Relaxed structures from a DFT study of an O vacancy holding one H in amorphous In-Ga-Zn oxide (In:Ga:Zn = 2:1:1)

They can include metastable forms and reference structures, such as a clean host or a free molecule. Learned potentials proposed many of the starting structures, and made any amorphous part.

A periodic cell (Ga18HIn36O98Zn18, charge +1), relaxed in r2SCAN:
171
Lattice="13.1053 0 0 0 13.1053 0 0 0 13.1053" pbc="T T T"
O 2.117 2.237 0.146
O 2.33 5.175 0.2
O 10.794 6.753 0.239
Zn 12.017 11.297 0.267
O 6.505 0.458 0.435
Ga 0.817 0.974 0.437
O 12.183 1.45 0.389
O 8.964 4.351 0.405
In 11.095 4.592 0.406
O 4.245 11.961 0.383
In 8.54 12.938 0.617
Ga 8.954 9.744 0.74
In 7.921 6.23 0.784
In 5.795 2.366 0.945
In 4.324 5.576 0.938
O 7.811 8.309 1.016
O 1.903 9.594 1.244
In 2.374 11.772 1.232
O 10.427 12.278 1.345
In 1.065 6.51 1.355
O 4.994 8.995 1.428
O 12.64 5.23 1.692
O 6.177 5.813 1.914
In 10.957 1.212 2.034
O 8.886 1.376 2.027
O 1.54 0.393 2.124
O 12.748 11.095 2.063
In 5.405 12.191 2.071
In 2.649 2.529 2.194
O 4.455 1.328 2.262
O 10.864 3.348 2.336
O 12.792 7.93 2.274
O 2.844 6.966 2.392
In 10.703 7.58 2.356
O 9.889 9.54 2.364
O 7.105 10.896 2.353
O 6.916 3.051 2.516
Ga 0.429 9.553 2.469
In 8.873 3.808 2.584
O 3.912 4.199 2.579
O 9.23 6.031 2.622
In 6.641 8.852 2.732
O 0.617 2.713 2.763
In 3.398 8.995 2.779
O 3.538 11.211 2.951
In 10.939 11.268 3.176
In 12.517 4.159 3.447
Zn 7.665 1.389 3.552
O 6.327 0.071 3.692
In 5.894 4.457 3.728
Zn 3.208 5.623 3.743
O 11.681 0.373 3.804
In 0.602 0.984 4.004
O 1.514 9.581 4.008
Zn 7.672 11.655 4.096
Ga 4.68 1.246 4.176
O 2.75 1.978 4.313
O 4.842 9.066 4.272
O 7.04 7.644 4.36
O 7.934 4.509 4.584
O 10.409 7.767 4.57
Zn 2.421 11.361 4.556
O 9.495 11.746 4.591
In 8.691 6.49 4.732
O 4.8 5.831 4.83
O 11.957 10.226 4.833
O 8.922 1.831 4.901
O 1.832 4.957 4.937
O 5.507 2.685 5.017
O 11.594 4.957 5.048
Zn 10.15 0.397 5.199
O 4.157 12.886 5.155
Ga 5.302 7.56 5.285
Ga 0.27 9.204 5.391
Zn 4.901 10.945 5.355
O 1.172 12.608 5.375
Ga 2.054 3.184 5.519
O 6.735 10.701 5.506
O 0.272 2.611 5.57
Zn 10.334 9.516 5.637
O 0.386 7.374 5.716
Ga 1.929 6.369 6.148
O 3.191 7.659 6.129
In 11.495 6.761 6.195
In 8.146 3.164 6.28
O 3.28 10.876 6.406
In 11.998 3.701 6.668
O 9.495 6.321 6.721
In 2.959 13.022 6.837
O 11.079 0.204 6.92
Zn 4.982 2.471 6.92
O 0.726 10.118 6.948
O 2.994 2.796 7.025
O 5.875 7.452 7.009
In 12.912 12.167 6.952
O 9.262 10.088 7.123
Ga 7.538 10.765 7.103
O 10.037 3.286 7.243
O 11.377 8.553 7.314
In 2.598 9.16 7.433
O 6.83 2.093 7.586
O 8.011 12.473 7.637
O 7.452 4.705 7.787
O 1.987 5.336 7.781
Zn 5.758 5.735 7.753
O 12.209 5.504 7.888
O 1.224 0.332 7.986
O 4.542 0.578 8.075
Zn 10.586 1.731 8.151
Zn 6.487 0.298 8.314
Ga 8.927 5.661 8.32
In 9.943 12.026 8.344
O 4.891 4.108 8.408
Zn 5.553 8.589 8.492
O 12.389 2.752 8.627
Ga 3.041 3.955 8.564
O 6.675 10.112 8.575
O 11.917 11.34 8.632
Ga 0.63 6.208 8.736
O 1.19 7.92 8.651
In 9.788 8.761 8.733
In 12.757 9.361 8.768
O 3.863 9.367 9.022
Ga 0.734 1.695 9.142
Zn 6.672 3.364 9.08
O 8.401 7.31 9.155
O 9.894 0.766 9.628
O 5.698 6.735 9.649
Zn 3.48 0.742 9.688
O 2.314 2.574 9.69
O 9.682 4.928 9.818
H 0.946 10.425 9.757
O 9.267 10.579 9.837
In 11.636 4.374 9.879
O 11.409 8.351 10.068
O 2.687 12.149 10.245
O 0.248 5.456 10.36
Ga 3.581 10.577 10.351
O 6.976 12.981 10.378
O 3.197 4.933 10.508
In 7.26 10.753 10.498
O 0.091 0.908 10.64
Ga 8.326 1.153 10.645
O 7.63 2.843 10.609
Ga 7.305 7.212 10.619
In 0.482 11.903 10.824
Ga 4.557 6.065 10.854
O 4.438 1.477 11.185
O 5.249 10.922 11.179
O 6.857 8.819 11.328
Zn 8.64 4.276 11.475
Zn 10.102 10.99 11.495
In 11.293 1.207 11.578
O 11.238 3.457 11.713
Zn 1.56 5.706 11.668
O 11.571 12.171 11.65
In 3.246 3.085 11.768
O 7.544 5.905 11.823
O 3.136 9.423 11.759
In 5.29 12.895 11.926
In 11.775 8.141 12.095
O 0.003 9.944 12.123
O 9.278 1.038 12.198
O 4.603 6.935 12.404
O 0.788 7.403 12.523
In 5.133 9.04 12.52
Ga 1.548 9.11 12.546
O 8.287 11.109 12.639
O 10.501 9.624 12.811
O 1.081 12.392 12.819
O 4.889 3.793 12.899

A periodic cell (Ga18HIn36O98Zn18, charge +1), relaxed in HSE06:
171
Lattice="13.1053 0 0 0 13.1053 0 0 0 13.1053" pbc="T T T"
O 2.1 2.273 0.176
O 2.331 5.216 0.218
O 10.826 6.777 0.226
Zn 11.971 11.275 0.284
O 6.514 0.463 0.436
O 12.186 1.428 0.412
O 8.975 4.383 0.376
In 11.096 4.623 0.379
O 4.255 11.983 0.416
Ga 0.824 0.987 0.476
In 8.548 12.957 0.605
Ga 8.962 9.739 0.722
In 7.902 6.236 0.763
In 4.323 5.546 0.923
In 5.778 2.345 0.962
O 7.813 8.31 1.002
O 1.904 9.626 1.258
In 2.39 11.797 1.26
In 1.059 6.524 1.361
O 4.988 8.98 1.418
O 10.401 12.285 1.368
O 12.647 5.226 1.66
O 6.173 5.796 1.883
In 10.947 1.212 2.042
O 8.886 1.399 2.01
O 12.711 11.082 2.071
In 5.411 12.176 2.089
O 1.535 0.401 2.155
In 2.644 2.55 2.22
O 4.437 1.343 2.267
O 10.848 3.359 2.304
In 10.701 7.583 2.345
O 12.783 7.935 2.266
O 9.887 9.528 2.342
O 2.808 6.992 2.419
O 7.07 10.879 2.388
O 6.917 3.065 2.492
In 8.863 3.82 2.527
Ga 0.421 9.556 2.471
O 3.908 4.213 2.581
O 9.228 6.033 2.591
In 6.637 8.845 2.71
O 0.628 2.737 2.814
In 3.397 8.997 2.776
O 3.536 11.206 2.971
In 10.915 11.248 3.178
In 12.478 4.17 3.4
Zn 7.665 1.407 3.544
O 6.322 0.086 3.675
In 5.895 4.452 3.714
O 11.689 0.412 3.801
Zn 3.219 5.647 3.751
In 0.598 1.006 4.034
O 1.496 9.579 4.008
Zn 7.654 11.651 4.121
Ga 4.671 1.248 4.173
O 2.752 1.987 4.323
O 7.068 7.658 4.336
O 4.842 9.05 4.26
O 7.939 4.504 4.56
O 10.408 7.724 4.556
Zn 2.381 11.348 4.565
O 9.488 11.778 4.562
In 8.694 6.473 4.704
O 4.835 5.849 4.801
O 11.93 10.167 4.801
O 8.901 1.819 4.914
O 5.497 2.695 4.992
O 11.647 4.936 5.047
O 1.875 4.965 4.971
Zn 10.163 0.408 5.19
O 4.156 12.896 5.16
Ga 5.348 7.563 5.264
Zn 4.88 10.94 5.329
Ga 0.256 9.19 5.386
O 1.153 12.614 5.386
Ga 2.065 3.192 5.531
O 6.712 10.708 5.528
O 0.306 2.586 5.634
O 0.374 7.368 5.733
Zn 10.343 9.462 5.663
Ga 1.925 6.371 6.174
In 11.493 6.734 6.189
O 3.171 7.665 6.158
In 8.175 3.176 6.272
O 3.263 10.876 6.398
In 12.02 3.693 6.67
O 9.501 6.273 6.69
In 2.967 13.001 6.835
O 11.086 0.206 6.917
Zn 4.989 2.497 6.9
O 0.708 10.116 6.934
O 3.022 2.828 7.032
O 5.872 7.456 6.997
In 12.917 12.184 6.976
O 9.244 10.065 7.12
Ga 7.525 10.741 7.115
O 10.063 3.269 7.219
O 11.348 8.512 7.324
In 2.573 9.168 7.431
O 6.828 2.103 7.557
O 7.992 12.448 7.641
O 7.474 4.704 7.782
O 1.996 5.352 7.817
Zn 5.785 5.741 7.756
O 12.224 5.491 7.883
O 1.244 0.329 7.99
O 4.53 0.556 8.076
Zn 10.609 1.725 8.153
Zn 6.481 0.306 8.29
Ga 8.951 5.659 8.309
In 9.922 12.032 8.319
O 4.899 4.128 8.433
Zn 5.521 8.59 8.477
O 12.4 2.752 8.641
Ga 3.051 3.957 8.576
O 6.672 10.09 8.588
O 11.86 11.303 8.557
Ga 0.624 6.218 8.743
O 1.161 7.937 8.653
In 9.783 8.781 8.749
In 12.733 9.367 8.75
O 3.841 9.383 9.009
Ga 0.742 1.688 9.146
Zn 6.685 3.358 9.06
O 8.429 7.303 9.155
O 9.883 0.75 9.607
O 5.697 6.738 9.65
Zn 3.479 0.71 9.691
O 2.317 2.571 9.694
H 0.884 10.477 9.745
O 9.713 4.92 9.801
O 9.246 10.595 9.833
In 11.658 4.365 9.887
O 11.399 8.402 10.082
O 2.684 12.119 10.26
O 0.24 5.478 10.369
Ga 3.589 10.561 10.366
O 6.977 12.976 10.389
O 3.208 4.909 10.539
In 7.247 10.754 10.495
O 0.082 0.891 10.629
Ga 8.336 1.141 10.634
O 7.647 2.833 10.588
Ga 7.307 7.221 10.6
Ga 4.569 6.043 10.847
In 0.506 11.906 10.886
O 4.41 1.43 11.208
O 5.25 10.919 11.2
O 6.852 8.819 11.323
Zn 8.632 4.286 11.446
Zn 10.103 11.004 11.476
In 11.315 1.203 11.601
O 11.279 3.457 11.72
Zn 1.565 5.72 11.677
O 11.584 12.172 11.666
In 3.246 3.046 11.774
O 7.551 5.92 11.805
O 3.151 9.394 11.765
In 5.304 12.881 11.947
In 11.794 8.166 12.092
O 0.029 9.959 12.141
O 9.3 1.024 12.179
O 4.63 6.904 12.397
O 0.791 7.423 12.536
In 5.139 9.002 12.519
Ga 1.565 9.119 12.568
O 8.293 11.116 12.654
O 10.515 9.643 12.802
O 1.131 12.427 12.841
O 4.874 3.753 12.909
